G0W0@ωB97X-D3(BJ)//ωB97X-D3(BJ) gives gaseous SbEt3 (name: triethylantimony) (remark: not checked against measurements) an ionisation energy of occupied level 8, counted from the highest, degenerate levels grouped of 14.4 eV, an ionisation energy of occupied level 9, counted from the highest, degenerate levels grouped of 14.9 eV, an ionisation energy of occupied level 10, counted from the highest, degenerate levels grouped of 15.5 eV, an ionisation energy of occupied level 11, counted from the highest, degenerate levels grouped of 16.4 eV, an ionisation energy of occupied level 12, counted from the highest, degenerate levels grouped of 20.0 eV and an ionisation energy of occupied level 13, counted from the highest, degenerate levels grouped of 20.5 eV.
G0W0@ωB97X-D3(BJ)//ωB97X-D3(BJ) gives gaseous ZnMe(OSiMe3) (name: methyl(trimethylsiloxo)zinc) (remark: not checked against measurements) an ionisation energy of occupied level 8, counted from the highest, degenerate levels grouped of 14.2 eV, an ionisation energy of occupied level 9, counted from the highest, degenerate levels grouped of 14.3 eV, an ionisation energy of occupied level 10, counted from the highest, degenerate levels grouped of 15.3 eV, an ionisation energy of occupied level 11, counted from the highest, degenerate levels grouped of 17.2 eV, an ionisation energy of occupied level 12, counted from the highest, degenerate levels grouped of 17.5 eV and an ionisation energy of occupied level 13, counted from the highest, degenerate levels grouped of 21.8 eV.
G0W0@ωB97X-D3(BJ)//ωB97X-D3(BJ) gives gaseous CF3NF2 (name: pentafluoromethylamine) (remark: not checked against measurements) an ionisation energy of occupied level 8, counted from the highest, degenerate levels grouped of 20.4 eV, an ionisation energy of occupied level 9, counted from the highest, degenerate levels grouped of 21.9 eV, an ionisation energy of occupied level 10, counted from the highest, degenerate levels grouped of 22.1 eV, an ionisation energy of occupied level 11, counted from the highest, degenerate levels grouped of 24.4 eV, an ionisation energy of occupied level 12, counted from the highest, degenerate levels grouped of 28.8 eV and an ionisation energy of occupied level 13, counted from the highest, degenerate levels grouped of 39.3 eV.